Calculated properties

compound & case & functional & remark & result \\
\hline
amorphous Al2O3 with 7.2 OH per nm² & reaction [C8H17S]* + Mo(CO)6 → [C8H17S]Mo(CO)5* + CO at a full inhibitor layer of 1-octanethiol (bound by OctSH + OH* → C8H17S* + H2O; 4.5 per nm²), less one molecule per cell,, 1.11 nm² cell, gas at 10 Pa & transition-state theory on optB88-vdW//r2SCAN+rVV10 & not checked against measurements; an unconfirmed saddle; one patch of a glass that a learned potential made; the slab has a lower form; with estimated vibrations & log10 of the net rate per site in s⁻¹, ignoring competing reactions (150 °C) -24.3; log10 of the net rate per site in s⁻¹, ignoring competing reactions (250 °C) -19.8; log10 of the net rate per site in s⁻¹, ignoring competing reactions (350 °C) -16.6 \\
amorphous Si3N4 with 4.3 NH2 and 4.3 NH per nm² & reaction [C2H3O2]* + Hf(MeCp)2Me2 → Me* + [C2H3O2]Hf(MeCp)2Me (Hf(MeCp)2Me2 = dimethylbis(methylcyclopentadienyl)hafnium) at a full inhibitor layer of acetic acid (bound by AcOH + NH2* → C2H3O2* + NH3; 4.3 per nm²), less one molecule per cell,, 1.16 nm² cell, gas at 10 Pa & transition-state theory on r2SCAN+rVV10 & not checked against measurements; crowded by its periodic images; from a constrained structure, not a true saddle; its edge-sharing tetrahedra may be unusually reactive; one patch of a glass that a learned potential made; the slab has a lower form; with estimated vibrations & log10 of the net rate per site in s⁻¹, ignoring competing reactions (150 °C) -12.9; log10 of the net rate per site in s⁻¹, ignoring competing reactions (250 °C) -10.9; log10 of the net rate per site in s⁻¹, ignoring competing reactions (350 °C) -9.6 \\
dried amorphous SiO2, with strained, exposed Si and 1.4 free OH per nm² & reaction [C4H9S]* + MoO2Cl2 → Cl* + [C4H9S]MoO2Cl at a full inhibitor layer of butanethiol (bound by BuSH → C4H9S* + H*; 0.7 per nm²), 1.45 nm² cell, gas at 10 Pa & transition-state theory on optB88-vdW//r2SCAN+rVV10 & not checked against measurements; one patch of a glass that a learned potential made; the slab has a lower form; with estimated vibrations & log10 of the net rate per site in s⁻¹, ignoring competing reactions (250 °C) -4.3; log10 of the net rate per site in s⁻¹, ignoring competing reactions (400 °C) -3.5; log10 of the net rate per site in s⁻¹, ignoring competing reactions (550 °C) -3.0 \\
bare W(110) surface & reaction Hf(MeCp)2Me(OMe) → C14H19HfO* + H* (by C-H scission; Hf(MeCp)2Me(OMe) = methoxo(methyl)bis(methylcyclopentadienyl)hafnium) at a full inhibitor layer of butanethiol (bound by BuSH → C4H9* + S* + ½ H2; 2.7 per nm²), 1.48 nm² periodic slab, gas held at 10 Pa & transition-state theory on optB88-vdW//r2SCAN+rVV10 & not checked against measurements; assumes that the H is carried off; with estimated vibrations & log10 of the net rate per site in s⁻¹, ignoring competing reactions (150 °C) -4.0; log10 of the net rate per site in s⁻¹, ignoring competing reactions (250 °C) -4.1; log10 of the net rate per site in s⁻¹, ignoring competing reactions (350 °C) -4.1 \\
bare Ru(0001) & reaction [C7H5O]* + Ru(EtCp)2 → EtCp* + [C7H5O]Ru(EtCp)* (Ru(EtCp)2 = bis(ethylcyclopentadienyl)ruthenium) at a full inhibitor layer of benzaldehyde (bound by benzaldehyde → C7H5O* + ½ H2; 2.5 per nm²), less one molecule per cell,, 1.57 nm² cell, gas at 10 Pa & transition-state theory on r2SCAN+rVV10 & not checked against measurements; the product can fall back, so it assumes a further step that takes 1 s; with estimated vibrations & log10 of the net rate per site in s⁻¹, ignoring competing reactions (150 °C) -19.5; log10 of the net rate per site in s⁻¹, ignoring competing reactions (250 °C) -18.5; log10 of the net rate per site in s⁻¹, ignoring competing reactions (350 °C) -17.9 \\
non-crystalline HfO$_{2}$ with 6.7 surface OH groups per square nanometer & reaction [C4H10O3P]H* + Hf(NEtMe)4 → [C4H10O3P]Hf(NEtMe)3* + HNEtMe (Hf(NEtMe)4 = tetrakis(ethylmethylamido)hafnium) at a full inhibitor layer of butylphosphonic acid (bound by BuPO3H2 + OH* → PC4H10O3* + H2O; 3.3 per nm²), 1.19 nm² periodic slab, gas held at 10 Pa & transition-state theory on r2SCAN+rVV10 & not checked against measurements; from a constrained structure, not a true saddle; one patch of a glass that a learned potential made; with estimated vibrations & log10 of the net rate per site in s⁻¹, ignoring competing reactions (150 °C) -4.7; log10 of the net rate per site in s⁻¹, ignoring competing reactions (250 °C) -5.1; log10 of the net rate per site in s⁻¹, ignoring competing reactions (350 °C) -5.5 \\
clean TiN(100) & reaction Ru(EtCp)(dmpd) → Ru(dmpd)* + EtCp* (Ru(EtCp)(dmpd) = (2,4-dimethylpentadienyl)(ethylcyclopentadienyl)ruthenium), 1.16 nm² periodic slab, gas held at 10 Pa & transition-state theory on optB88-vdW//r2SCAN+rVV10 & r2SCAN+rVV10 missed its lab check on sticking probabilities; a higher saddle may lie on the way; a lower path may exist; crowded by its periodic images; the product can fall back, so it assumes a further step that takes 1 s; with estimated vibrations & log10 of the net rate per site in s⁻¹, ignoring competing reactions (150 °C) -3.4; log10 of the net rate per site in s⁻¹, ignoring competing reactions (250 °C) -5.2; log10 of the net rate per site in s⁻¹, ignoring competing reactions (350 °C) -6.5; log10 of the net rate per site in s⁻¹, ignoring competing reactions (450 °C) -7.5 \\